| formula | symmetry | case | functional | remark | result |
|---|---|---|---|---|---|
| SiC | P6_3mc | He interstitial at the C-core 30° basal Shockley partial dislocation, 4H polytype, Burgers vector 1/3⟨1-100⟩, line along ⟨11-20⟩, glide plane (0001), core structure: glide set, with its core atoms paired along the line, one defect per 12.3 Å of line | HSE06 on r²SCAN geometries | the same calculation in r2SCAN missed its lab check in Si | Eb to the dislocation (Eb > 0 attractive), EF − E_VBM = 0.46 eV 1.26 eV; Eb to the dislocation (Eb > 0 attractive), EF − E_VBM = 2.39 eV 1.26 eV |
| Si | Fd-3m | Zr interstitial at the Lomer dislocation, Burgers vector 1/2⟨110⟩, line along ⟨110⟩, glide plane (001), core structure: 5/7 ring, one defect per 15.4 Å of line | HSE06 on r²SCAN geometries | the same calculation in r2SCAN missed its lab check; may be much too strong, as the cell's other dislocations add to the shear; the crystal between the cell's cores is strongly sheared | Eb to the dislocation (Eb > 0 attractive), EF − E_VBM = 0.23 eV 1.50 eV; Eb to the dislocation (Eb > 0 attractive), EF − E_VBM = 0.93 eV 2.10 eV |
| InP | F-43m | P vacancy at the P core of the 90° Shockley partial, Burgers vector 1/6⟨112⟩, line along ⟨110⟩, glide plane (111), core structure: glide set, with the double-period reconstruction, one defect per 16.7 Å of line | HSE06 on r²SCAN geometries | the same calculation in r2SCAN missed its lab check in Si; includes the potential of a charged line, which depends on the cell; a neighbour fills the vacancy at the core or in the bulk | defect–dislocation interaction energy at EF = Eg/2 above the VBM, attraction counted as positive, charge -1 at the core and +1 in bulk 1.43 eV; defect–dislocation binding energy for q = -1, positive for attraction 2.20 eV |
| GaAs | F-43m | P on As's site at the As core of the Lomer edge dislocation, Burgers vector 1/2⟨110⟩, line along ⟨110⟩, glide plane (001), core structure: 5/7 ring, one defect per 16.0 Å of line | HSE06 on r²SCAN geometries | the same calculation in r2SCAN missed its lab check in Si; the crystal between the cell's cores is strongly sheared | Eb to the dislocation (Eb > 0 attractive), EF − E_VBM = 0.28 eV 0.30 eV; Eb to the dislocation (Eb > 0 attractive), EF − E_VBM = 0.69 eV 0.30 eV |
| Ge | Fd-3m | interstitial He at the 30° Shockley partial, Burgers vector 1/6⟨112⟩, line along ⟨110⟩, glide plane (111), core structure: glide set, with its core atoms paired along the line, one defect per 16.1 Å of line | dielectric-dependent r²SCAN hybrid on r²SCAN geometries | the same calculation in r2SCAN missed its lab check in Si; an electronic state is unsure | defect–dislocation binding energy for q = 0, positive for attraction 0.56 eV |